- ordered Hf₀.₅Ti₀.₅As₀.₅Sb₀.₅ (P6₃mc): DFT (PBEsol) elastic constant C33 162.9 GPa, elastic constant C44 102.9 GPa, VRH Poisson's ratio 0.294, longitudinal wave velocity of the polycrystalline aggregate 4.528 km s⁻¹, vt (polycrystal) 2.444 km s⁻¹, Debye temperature derived from elastic moduli 297.4 K
- PaAsSe (P4/nmm): DFT (PBEsol) elastic constant C33 161.2 GPa, elastic constant C44 47.45 GPa, largest on-site spin moment 0.402 Bohr magnetons, VRH Poisson's ratio 0.287, longitudinal wave velocity of the polycrystalline aggregate 4.230 km s⁻¹, vt (polycrystal) 2.312 km s⁻¹
- titanium tungsten phosphide (Ti₂WP₂) (P4/mbm): DFT (PBEsol) elastic constant C33 287.0 GPa, elastic constant C44 129.6 GPa, VRH Poisson's ratio 0.262, longitudinal wave velocity of the polycrystalline aggregate 6.515 km s⁻¹, vt (polycrystal) 3.701 km s⁻¹, Debye temperature derived from elastic moduli 511.2 K
- rubidium magnesium phosphide (RbMgP) (P4/nmm): HSE06 hybrid DFT elastic constant C33 31.67 GPa, elastic constant C44 14.03 GPa, VRH Poisson's ratio 0.209, longitudinal wave velocity of the polycrystalline aggregate 4.286 km s⁻¹, vt (polycrystal) 2.599 km s⁻¹, Debye temperature derived from elastic moduli 285.8 K